Formula & Symmetry & Functional & Remark & Result \\
\hline
tetragonal RbNa2H2F & #139 & HSE06 & - & calculated band gap 4.86 eV \\
Mg4S2SeTe & Cm & MACE-MPA-0 (machine-learned potential) & without LO-TO splitting & top zone-centre optical mode 303 cm^-1 \\
tetragonal BeCu2SnTe4 & #121 & r²SCAN+rVV10 & - & volume 26.6 Å3/atom \\
trigonal GaAl2BAs4 & #156 & r²SCAN50 & - & calculated band gap 2.91 eV \\
orthorhombic CdZnSSe & #25 & PBEsol+D3(BJ) & - & volume 22.7 Å3/atom \\
hexagonal Cu5Si (pentacopper silicide) & #189 & PBEsol & - & elastic stiffness c33 300.2 GPa; elastic stiffness c44 56.22 GPa; orientationally averaged unscreened plasma frequency 7.216 eV; free-carrier plasma energy in the ab plane 6.726 eV; intraband plasma energy for polarisation parallel to the c axis 8.108 eV; orientation-averaged ρλ product 8.113 10⁻¹⁶ Ω m² \\
orthorhombic Cu3TaS2Te2 & #35 & HSE06 & - & calculated band gap 1.95 eV \\
tetragonal CaMgAu2Ga & #119 & PBEsol & - & elastic stiffness c33 119.6 GPa; elastic stiffness c44 23.51 GPa; orientationally averaged unscreened plasma frequency 5.887 eV; free-carrier plasma energy in the ab plane 5.937 eV; intraband plasma energy for polarisation parallel to the c axis 5.785 eV; orientation-averaged ρλ product 11.28 10⁻¹⁶ Ω m² \\